Simulation summary

amorphous Ga-Zn-O with Ga:Zn = 5:1, O atom (bonded to 3 Ga; 3.10 Å from the defect) at an O vacancy (charge +2; the missing O was bonded to 4 Ga; nearest metals Ga at 2.0 Å, Ga at 2.1 Å, Ga at 2.3 Å, Ga at 2.4 Å and Ga at 3.6 Å) | r²SCAN (remark: such values missed their lab check; a learned potential made the glass) | ¹⁷O quadrupolar coupling constant C_Q 5.05 MHz | η_Q 0.64
HfZrO4 in Pc, Al on Zr's site next to interstitial H, net spin 1 μB at charge -1 and 0 μB at charge -2, in a metastable form at charge -2 | HISS + one-dimensional multiphonon theory with HSE06 coupling (remark: one charge is never the lowest (negative U); such values missed their lab check badly, and real capture can be far faster) | direct non-radiative multiphonon capture cross-section for electrons at 300 K, defect initially in charge state -1 1e-19 cm²
cubic BN (F-43m) doped with Be on 6.25% of the B sites (5.3×10²¹ cm⁻³), regularly spaced neutral dopants, constrained to the pristine r2SCAN cell, no SO coupling | r²SCAN (remark: not checked against measurements) | no. of itinerant holes per dopant atom 1
Ge dangling bond with two Ge and one Si back-bond near the SiO2/Si0.25Ge0.75(001) interface, the Si0.25Ge0.75 relaxed, 0.5 Å into the Si0.25Ge0.75 from interface 2, total charge 0, reaction: Ge• + H2O → Ge-OH + H | HISS (remark: one path at one site in one model; the released atom ends up bonded, not free; an end point may not be fully relaxed; more than one step, with one saddle converged; not checked against measurements) | relative energy of the transition state (zero: separated neutral dangling bond and H2O gas molecule) 1.94 eV
CH2CC(ads) → CHCC(ads) + H(ads) on Al/Cu-terminated η2-CuAl(001) in the b < c < a axis setting | harmonic transition-state theory on rev-vdW-DF2 (remark: this method missed its lab check on barriers) | log10(k_f/s⁻¹) at 200 °C 1.7 | log10(k_f/s⁻¹) at 300 °C 3.7 | log10(k_f/s⁻¹) at 400 °C 5.2 | common logarithm of the rate constant of the back reaction in s⁻¹ per site, at 300 °C and unit coverages 7.3
zinc at a Σ5 coincidence-site-lattice symmetric tilt boundary in fcc Ir, (310) plane and [001] tilt axis, taking the place of iridium atoms, 4.28 solute atoms per square nanometre | PBEsol + Landauer transport (remark: the same calculation in r2SCAN missed its lab check on pure metals' clean boundaries; the solute changed the boundary's structure; may not be converged) | change in specific resistance relative to the clean grain boundary -0.068 fΩ m² | areal resistance 0.716 fΩ m² | mean probability of electron backscattering at the interface 59.6 % | ballistic Landauer conductance per unit area 0.8320 ×10¹⁵ S/m²
reaction H2* → 2 H* on Al/Co-terminated CoAl(110) precovered with 14.3 Al per nm², 0.91 nm² surface supercell | harmonic transition-state theory on rev-vdW-DF2 (remark: this method missed its lab check on clean surfaces' barriers; an adsorbed state may be short-lived) | log10(k_f/s⁻¹) at 200 °C 3.8 | log10(k_f/s⁻¹) at 300 °C 4.8 | log10(k_f/s⁻¹) at 400 °C 5.6
beta-Si3N4 in P63/m, P on Si's site next to Ti on Si's site, charge -2, spin 1/2, about C1 symmetry, nucleus: Si with 4 N at 1.67 to 1.77 Å, 2.96 Å from the atom with the most spin | HSE06 (remark: the isotropic part lacks core polarization) | weakest principal silicon-29 hyperfine coupling -20.2 MHz | ²⁹Si A-tensor principal component of second-largest magnitude -20.9 MHz | silicon-29 hyperfine interaction along the principal axis of strongest coupling -23.2 MHz
Ti(CH3CH(CH3)O)3 adsorbed on Si/Ti-terminated C54-TiSi2(131) (axes a < b < c) | rev-vdW-DF2 | Bader charge on the adsorbate (net) -0.07 e | ΔΦ (after minus before adsorption) at one adsorbate per 1.84 nm² -0.76 eV | largest harmonic frequency of the adsorbed species 3022 1/cm
MoSi2 in I4/mmm, cleavage through a sheet of Sn on Si sites in the (001) plane, C11b, Sn areal density 2.44 atoms/nm², i.e. 1 per 4 primitive cells of the cleavage plane, no net charge, cleavage between layers separated by 1.33 Å, symmetric Si termination | r²SCAN+rVV10 on r²SCAN geometries (remark: not checked against measurements) | segregation energy per Sn atom from the bulk to the relaxed fracture surface (negative for an embrittler) -2.55 eV | change in relaxed work of separation ΔW_sep/W_sep,0 relative to the pure crystal -18.2 % | relaxed W_sep (total for the two surfaces) 4.48 J m⁻²
amorphous In-Ga-Zn-O (In:Ga:Zn = 5:1:6), hydroxyl's O at interstitial H (charge +1) | LAK with a full core hole on r²SCAN geometries (remark: such values missed their lab check; a learned potential made the glass; some sites aren't minima in HSE06; some sites include a lasting rearrangement of the glass) | 1σ width of the distribution of O K-edge absorption centroid shifts over 30 sites 0.23 eV | shift in the centre of gravity of the O K-edge absorption with respect to the same atom in the absence of the defect, mean across the 11 sites with 2 In and 1 Zn bonded neighbours 0.93 eV | site-matched ΔE_c of the O K edge relative to the pristine host, averaged over 7 sites bonded to 3 In 1.08 eV | shift in the centre of gravity of the O K-edge absorption with respect to the same atom in the absence of the defect, mean across the 8 sites with 1 In and 2 Zn bonded neighbours 0.96 eV
α-cristobalite SiO2(101) surface with 4.9 NH2 groups per nm², etch step (*O)SiF3 + HCl(g) → *OH + SiClF3(g) (HCl breaking the last Si-O back bond; once the site has reacted with 2 HF), 1.63 nm² supercell | transition-state theory on rev-vdW-DF2//r²SCAN+rVV10 (remark: r2SCAN+rVV10 missed its lab check on barriers; a higher saddle may lie on the way; a proton is already shared or passed in the adsorbed state; the surface is metastable, as it has a lower form) | decadic logarithm of the barrier-crossing rate constant in s⁻¹ from the adsorbed state at 25 °C -14.9 | decadic logarithm of the barrier-crossing rate constant in s⁻¹ from the adsorbed state at 250 °C -2.9 | decadic logarithm of the barrier-crossing rate constant in s⁻¹ from the adsorbed state at 600 °C 3.5
O-vacancy defect near the interface of an amorphous La2O3 film on amorphous SiO2, interface 1, depth 4.1 Å into a-La2O3, 4 lanthanum neighbors | HISS (remark: one site in one model; shallow levels aren't counted; a nearby site is lower; a lower state of another sort isn't counted; a lower structure may be missing) | thermodynamically stable charge state with E_F at the valence band maximum of amorphous La2O3 2 e | equilibrium defect charge in the n-type limit, E_F = E_C of amorphous La2O3 0.00 e
fcc Al Σ9 (221)/[1-10] symmetric tilt GB with Hg substituted for Al, Hg at one atom per 0.48 nm² of GB, loading along the GB normal at 0 K, no Poisson relaxation, 80-site bicrystal cell, narrowest dimension 5.6 Å, GB separation 14 Å, strain from clean bicrystal length L_0, σ > 0 in tension | r²SCAN | tensile stress at 0% strain -1.2 GPa | tensile stress at 3% strain 2.4 GPa | tensile stress at 6% strain 4.8 GPa | tensile stress at 9% strain 6.5 GPa | tensile stress at 12% strain 7.4 GPa
Ge, Co_Ge, at the measured lattice, charge 0, spin 1/2, about C3v symmetry, nucleus: Co with 4 Ge at 2.35 to 2.38 Å, part of the defect and with the most spin | r²SCAN on HSE06 geometries (remark: may be spin-contaminated) | ∫(ρ↑ − ρ↓) dV over the atom's Voronoi cell 1.671 electrons
am-InGaZnO4, O atom (of those within 4 Å) whose 1s level changes most at an O vacancy holding one H (charge -1; with two electrons trapped on metals) | LAK on r²SCAN geometries (remark: such values missed their lab check; a learned potential made the glass; most sites may ionize in a larger cell; some sites aren't minima in HSE06; some sites include a lasting rearrangement of the glass; most sites are probably less stable than at charge +1) | ¹⁷O C_Q magnitude (mean of the 9 sites with 2 In and 1 Ga neighbors) 4.07 MHz | mean ¹⁷O abs(C_Q), 7 sites bonded to 2 In, 1 Ga and 1 Zn 2.72 MHz | ¹⁷O C_Q magnitude (mean of the 4 sites with 2 In and 2 Zn neighbors) 3.08 MHz | mean ¹⁷O abs(C_Q), 7 sites bonded to 1 In, 1 Ga and 1 Zn 4.70 MHz | mean ¹⁷O abs(C_Q), 5 sites bonded to 1 In, 1 Ga and 2 Zn 2.36 MHz | ¹⁷O C_Q magnitude (mean of the 6 sites with 1 In and 3 Zn neighbors) 2.88 MHz
the gas-phase ligand exchange Al(CH3)2Cl + SiH(CH3)3 → AlH(CH3)2 + SiCl(CH3)3 | ωB97M-V//ωB97X-D3(BJ) | quantum tunnelling correction factor at 100 °C from the Eckart model for the highest transition state 1 | quantum tunnelling correction factor at 200 °C from the Eckart model for the highest transition state 1 | quantum tunnelling correction factor at 300 °C from the Eckart model for the highest transition state 1 | quantum tunnelling correction factor at 400 °C from the Eckart model for the highest transition state 1
RhSi in Pnma, Cu on Si's site, rich limits set by the pure elements or spontaneous vacancies, ignoring other compounds | optB86b-vdW on r²SCAN geometries (remark: not checked against measurements) | heat of solution of bulk copper at the Rh-rich limit 0.81 eV | heat of solution of bulk copper at the Si-rich limit 2.38 eV
amorphous HfO2 surface with F at an areal density of 6.7 atoms/nm², surface Hf atom (bonded to 3 O and 3 F, and to O of the adsorbate; 2.7 Å below the adsorbate-free surface's top heavy atom) beside intact adsorbed H2O, adsorbate coverage of 0.84 per nm² | r²SCAN ΔSCF on r²SCAN+rVV10 geometries (remark: its lab check passed, but had no case like this; one small patch, and a learned potential made the glass; the surface is metastable, as it has a lower form; a bond of the surface opens; less sure for a transition metal in a compound) | Hf 4f7/2 binding energy shift relative to the substrate peak 0.72 eV | Hf 4f7/2 initial-state shift vs. the substrate line 0.46 eV | final-state component of the Hf 4f7/2 CLS (referenced to the substrate line) 0.26 eV
amorphous In-Ga-Zn oxide (In:Ga:Zn = 1:4:1), O atom (bonded to 1 In, 1 Ga and 2 Zn; 2.94 Å from the defect) at an O vacancy holding one H (charge +1; as H on metal; the missing O was bonded to 1 In, 1 Ga and 1 Zn; nearest metals Ga at 1.9 Å, In at 2.1 Å, Zn at 2.2 Å, Ga at 3.5 Å and Zn at 3.6 Å) | r²SCAN (remark: not checked against measurements; a learned potential made the glass; without the cell's charged background, about 0.2 eV higher per unit of positive charge; with the core hole its sign may differ) | initial-state oxygen 1s core-electron binding energy minus its mean value in the film without defects 0.13 eV | initial-state oxygen 1s core-electron binding energy minus that of the same atom without the defect 0.13 eV
Al3Sc in Pm-3m, randomly placed Ge atoms on Al sites, 2.9 defects per 100 lattice sites, i.e. 4% of the Al sublattice | PBEsol | r.m.s. atomic displacement √⟨u²⟩ relative to the lattice sites 0.03 angstrom | ε₁,max over all cells, relative to the perfect crystal at equal volume, ±2 points 0.3 %
an adatom of Sc on free-standing monolayer 2H-MoTe2 | dielectric-dependent range-separated hybrid r²SCAN (remark: such values missed their lab check) | E(2+/+) - E_VBM 0.29 eV | E_CBM - E(2+/+) 1.61 eV | position of the +2/+1 defect transition level relative to E_vac -5.11 eV
the gas-phase protolysis SiCl3OH + H2O → SiCl2(OH)2 + HCl | ωB97X-D3(BJ) | Si–O internuclear separation for the new bond in the first-listed product 1.62 angstrom | BO_Mayer(Si–O) of the new bond in product 1 1.32 | net atomic charge of Si in the first product by Hirshfeld partitioning 0.47 e | distance between the newly bonded H and Cl atoms in the second product 1.28 angstrom | BO_Mayer(H–Cl) of the new bond in product 2 0.99
MoC in P-6m2, Ag_C | PBEsol on r²SCAN geometries (remark: not checked against measurements) | heat of solution of silver (references: bulk Ag, diamond-phase carbon) 8.78 eV